DFT results

PBEsol predicts that Y$_{2}$B$_{3}$C$_{5}$ [Amm2] has an E$_{f}$ of -0.32 eV/atom.
r2SCAN gives CsAlH4 [I41/amd] a volumetric mass density of 2.39 g/cm3, an E$_{hull}$ (compound itself excluded from the hull) of -20 meV per atom and an E$_{coh}$ of 2.57 eV/atom.
r2SCAN gives valentinite (Sb$_{2}$O$_{3}$) a volumetric mass density of 5.66 g/cm3, an E$_{hull}$ (compound itself excluded from the hull) of -55 meV per atom and an E$_{coh}$ of 4.13 eV/atom. When it is measured, the density is 5.67 g/cm³ (orthorhombic (valentinite), 298 K). When Sb2O3 (phase not stated) is measured, the cohesive energy is 4.14 eV per atom (heats of formation).
r²SCAN+rVV10 gives Sn$_{3}$Se$_{2}$S$_{4}$ [P$\bar{3}$m1] a volume per atom of 24.1 Å³/atom.